{"compound": "monoclinic CuMnC₂O₆", "space_group": "P2₁/c", "method": "r2SCAN+U", "mass per unit volume [g/cm^3]": 4.04, "formation energy with respect to competing phases [meV/atom]": 5}
{"compound": "MnAl3Ge", "space_group": "Pmm2", "method": "r2SCAN meta-GGA", "mass per unit volume [g/cm^3]": 4.22, "formation energy with respect to competing phases [meV/atom]": 91, "cohesive energy per atom [eV per atom]": 3.66, "DOS at the Fermi level [per eV per atom]": 0.36}
{"compound": "V4InSn7", "space_group": "Amm2", "method": "r2SCAN meta-GGA", "mass per unit volume [g/cm^3]": 7.36, "cohesive energy per atom [eV per atom]": 3.75, "DOS at the Fermi level [per eV per atom]": 0.234}
{"compound": "orthorhombic Sc₃B₄", "space_group": "Immm", "method": "r2SCAN meta-GGA", "mass per unit volume [g/cm^3]": 3.53, "cohesive energy per atom [eV per atom]": 5.97, "DOS at the Fermi level [per eV per atom]": 0.41}
{"compound": "monoclinic SnSc₂O₅", "space_group": "P2₁/c", "method": "r2SCAN+rVV10", "mass per unit volume [g/cm^3]": 5.33, "formation energy with respect to competing phases [meV/atom]": 38, "cohesive energy per atom [eV per atom]": 6.41}
{"compound": "NiTi6N7", "space_group": "R-3", "method": "r2SCAN meta-GGA", "mass per unit volume [g/cm^3]": 5.58, "formation energy with respect to competing phases [meV/atom]": 60, "cohesive energy per atom [eV per atom]": 6.38, "DOS at the Fermi level [per eV per atom]": 0.29}
{"compound": "rhombohedral AlFeCu₂O₄", "space_group": "R-3m", "method": "r2SCAN+U", "mass per unit volume [g/cm^3]": 5.33, "formation energy with respect to competing phases [meV/atom]": 25}
{"compound": "orthorhombic ZnCoZr₃", "space_group": "Pnn2", "method": "r2SCAN meta-GGA", "mass per unit volume [g/cm^3]": 7.10, "formation energy with respect to competing phases [meV/atom]": 112, "cohesive energy per atom [eV per atom]": 4.80, "DOS at the Fermi level [per eV per atom]": 0.85}
{"compound": "Ni2Cu7Ge3P10", "space_group": "P1", "system": "no spin", "method": "r2SCAN+rVV10", "mass per unit volume [g/cm^3]": 5.28, "cohesive energy per atom [eV per atom]": 4.05, "DOS at the Fermi level [per eV per atom]": 0.278}
{"compound": "monoclinic Ir₂SiO₆", "space_group": "P2₁", "method": "r2SCAN meta-GGA", "mass per unit volume [g/cm^3]": 9.60, "formation energy with respect to competing phases [meV/atom]": 85, "cohesive energy per atom [eV per atom]": 5.55, "DOS at the Fermi level [per eV per atom]": 0.30}
{"compound": "TiVPd2Si2", "space_group": "Pmn21", "method": "r2SCAN meta-GGA", "mass per unit volume [g/cm^3]": 7.06, "cohesive energy per atom [eV per atom]": 5.19, "DOS at the Fermi level [per eV per atom]": 0.212}
{"compound": "monoclinic Al₂Ga₂NiO₈", "space_group": "C2/m", "system": "NSP calculation", "method": "r2SCAN meta-GGA", "mass per unit volume [g/cm^3]": 5.04, "cohesive energy per atom [eV per atom]": 5.35}
{"compound": "trigonal Ni₉N", "space_group": "P321", "method": "r2SCAN meta-GGA", "mass per unit volume [g/cm^3]": 8.83, "formation energy with respect to competing phases [meV/atom]": 50, "cohesive energy per atom [eV per atom]": 4.62, "DOS at the Fermi level [per eV per atom]": 1.02}
{"compound": "hexagonal Zr₅C₄Sb", "space_group": "P6₃/mmc", "method": "r2SCAN meta-GGA", "mass per unit volume [g/cm^3]": 6.93, "formation energy with respect to competing phases [meV/atom]": 20, "cohesive energy per atom [eV per atom]": 7.10, "DOS at the Fermi level [per eV per atom]": 0.20}
{"compound": "Ge3As6S", "space_group": "C2/m", "method": "r2SCAN+rVV10", "mass per unit volume [g/cm^3]": 4.87, "formation energy with respect to competing phases [meV/atom]": 22, "cohesive energy per atom [eV per atom]": 3.45}
{"compound": "CaAl2TaS6", "space_group": "P21", "method": "r2SCAN meta-GGA", "mass per unit volume [g/cm^3]": 3.44, "formation energy with respect to competing phases [meV/atom]": 47, "cohesive energy per atom [eV per atom]": 4.96}
{"compound": "monoclinic Ta₂SiO₇", "space_group": "C2", "method": "r2SCAN+rVV10", "mass per unit volume [g/cm^3]": 6.89, "formation energy with respect to competing phases [meV/atom]": 13}
{"compound": "trigonal Zn₄Ta₂N", "space_group": "P312", "method": "r2SCAN meta-GGA", "mass per unit volume [g/cm^3]": 11.15, "formation energy with respect to competing phases [meV/atom]": 196, "cohesive energy per atom [eV per atom]": 4.07, "DOS at the Fermi level [per eV per atom]": 0.31}
{"compound": "Cu2AsF", "space_group": "P21", "method": "r2SCAN+rVV10", "mass per unit volume [g/cm^3]": 6.63, "formation energy with respect to competing phases [meV/atom]": 47, "cohesive energy per atom [eV per atom]": 3.77, "DOS at the Fermi level [per eV per atom]": 0.25}
{"compound": "MnTcO3", "space_group": "R3c", "method": "r2SCAN+U", "mass per unit volume [g/cm^3]": 6.03, "formation energy with respect to competing phases [meV/atom]": 15}
{"compound": "tetragonal VBaO₃", "space_group": "I4/mcm", "method": "r2SCAN+U", "mass per unit volume [g/cm^3]": 6.31, "formation energy with respect to competing phases [meV/atom]": 73}
{"compound": "hexagonal AlInCo₂O₆", "space_group": "P6₃/mcm", "method": "r2SCAN+U", "mass per unit volume [g/cm^3]": 5.63, "formation energy with respect to competing phases [meV/atom]": 182}
{"compound": "triclinic TiHfSbTe₆", "space_group": "P-1", "system": "NSP calculation", "method": "r2SCAN+rVV10", "mass per unit volume [g/cm^3]": 6.74, "cohesive energy per atom [eV per atom]": 3.87, "DOS at the Fermi level [per eV per atom]": 0.242}
{"compound": "rhombohedral ZnNi₂As₂", "space_group": "R3m", "method": "r2SCAN+rVV10", "mass per unit volume [g/cm^3]": 7.69, "formation energy with respect to competing phases [meV/atom]": 42, "cohesive energy per atom [eV per atom]": 3.77, "DOS at the Fermi level [per eV per atom]": 0.43}
{"compound": "LiGaBr4", "space_group": "P21/c", "method": "r2SCAN+rVV10", "mass per unit volume [g/cm^3]": 3.93, "formation energy with respect to competing phases [meV/atom]": -36, "cohesive energy per atom [eV per atom]": 2.99}
{"compound": "triclinic Y₂CaBa₂C₃", "space_group": "P-1", "method": "r2SCAN meta-GGA", "mass per unit volume [g/cm^3]": 3.60, "formation energy with respect to competing phases [meV/atom]": 73, "cohesive energy per atom [eV per atom]": 4.88, "DOS at the Fermi level [per eV per atom]": 0.46}
{"compound": "tetragonal Sn₂AgHf", "space_group": "I4/mmm", "method": "r2SCAN meta-GGA", "mass per unit volume [g/cm^3]": 10.13, "formation energy with respect to competing phases [meV/atom]": 111, "cohesive energy per atom [eV per atom]": 4.03, "DOS at the Fermi level [per eV per atom]": 0.42}
{"compound": "cubic Ga₃Fe₈V₄Si", "space_group": "Pm-3m", "method": "r2SCAN meta-GGA", "mass per unit volume [g/cm^3]": 7.77, "formation energy with respect to competing phases [meV/atom]": 26, "cohesive energy per atom [eV per atom]": 4.54, "DOS at the Fermi level [per eV per atom]": 0.40}
{"compound": "La4O5", "space_group": "I4/m", "method": "r2SCAN meta-GGA", "mass per unit volume [g/cm^3]": 6.37, "formation energy with respect to competing phases [meV/atom]": 210, "cohesive energy per atom [eV per atom]": 6.53, "DOS at the Fermi level [per eV per atom]": 0.38}
{"compound": "hexagonal CrHfCa₂C₂N₂", "space_group": "P6₃/mmc", "method": "r2SCAN meta-GGA", "mass per unit volume [g/cm^3]": 6.05, "formation energy with respect to competing phases [meV/atom]": 56, "cohesive energy per atom [eV per atom]": 5.79, "DOS at the Fermi level [per eV per atom]": 0.12}
{"compound": "orthorhombic Ti₂HfN₄", "space_group": "Pnma", "method": "r2SCAN meta-GGA", "mass per unit volume [g/cm^3]": 7.50, "formation energy with respect to competing phases [meV/atom]": 54, "cohesive energy per atom [eV per atom]": 6.69}
{"compound": "monoclinic GaYO₂", "space_group": "P2₁/m", "method": "r2SCAN meta-GGA", "mass per unit volume [g/cm^3]": 5.13, "formation energy with respect to competing phases [meV/atom]": 134, "cohesive energy per atom [eV per atom]": 5.90, "DOS at the Fermi level [per eV per atom]": 0.08}